Computed values

1. alpha-As2Te3 [C2/m], interstitial Mo: HSE06 hybrid DFT (remark: this charge state isn't settled) distance from the Mo atom to its nearest neighbour, As (charge +4) 2.60 Å, distance from the Mo atom to its nearest neighbour, As (charge +1) 2.56 Å, distance from the Mo atom to its nearest neighbour, As (charge 0) 2.57 Å
2. bare (100) face of TiN, reaction SiMe3(NEt2) → C7H18NSi* + H* (by C-H scission, on the surface's metal atoms; SiMe3(NEt2) = (diethylamino)trimethylsilane), 1.16 nm² supercell: r2SCAN+rVV10 Bader charge of the reacting Ti atom at the transition state 1.86 e, Bader charge of the reacting C atom at the transition state -1.08 e, Bader charge of the reacting H atom at the transition state -0.19 e
3. Al(iPr-amd)(CH3)2 adsorbed on Al/Ni-terminated NiAl(110), iPr-amd: N,N'-diisopropylacetamidinate: rev-vdW-DF2 (remark: this method missed its lab check) adsorption energy (negative if bound) -0.82 eV, formation energy (against Al(s), CH4(g), NH3(g) and H2(g)) 5.86 eV
4. α-cristobalite SiO<sub>2</sub>(101) with 4.9 Q³ silanols/nm², C atom (bonded to H, 2 C and La; one of 15 alike) of intact adsorbed LaCp3, areal coverage of 0.61 per square nanometer: HSE06 ΔSCF on r2SCAN+rVV10 geometries (remark: its lab check passed, but had no case like this; less sure, as electrons probably drifted into a level that the hole pulls down) core-level C 1s binding energy (from the vacuum level of the adsorbate-free surface, calibrated to one measured line) 289.15 eV